DFT results

| Compound | Symmetry | Functional | Result |
|---|---|---|---|
| MgZnSb2O7 | C2 | r²SCAN | average distance between Mg and its 6 nearest neighbours 2.160 angstrom; average distance between Zn and its 6 nearest neighbours 2.183 angstrom |
| K3MgCoBiO6 | No. 5 | HSE06 | average distance between Mg and its 6 nearest neighbours 2.169 angstrom; average distance between Co and its 6 nearest neighbours 2.184 angstrom |